Task: estimate the r²SCAN result for Ag1 Sc1 Sr1 Te3 in C2/m.
Answer: longitudinal speed of sound in a polycrystal 3.585 km/s, transverse speed of sound in a polycrystal 1.949 km/s and elastic Debye temperature 207.7 K